Computed values

* orthorhombic BaZrTe6 in Amm2: r2SCAN (remark: doubtful: it includes the strain energy of another functional's geometry) enthalpy of formation -0.78 eV/atom
* PdSbSe in P213: r2SCAN enthalpy of formation -0.45 eV/atom
* tetragonal ordered Hf0.5Zr0.5GeO4 in I-4m2: PBEsol enthalpy of formation -2.62 eV/atom
* cubic NaSbSe2 in Fd-3m: PBE enthalpy of formation -0.63 eV/atom
* GaTaO4 in Cmc21: SevenNet-0 (machine-learned potential) enthalpy of formation -2.30 eV/atom
* V3MoO6 in R3: PBE+D2 (remark: doubtful: it includes the strain energy of another functional's geometry) enthalpy of formation -2.17 eV/atom
* monoclinic ordered W0.5Mo0.5S1.25Se0.75 in Pm: r2SCAN+rVV10 (remark: doubtful: it includes the strain energy of another functional's geometry) enthalpy of formation -0.88 eV/atom
* monoclinic Fe2MoNi2 in C2/m: PBE enthalpy of formation 0.06 eV/atom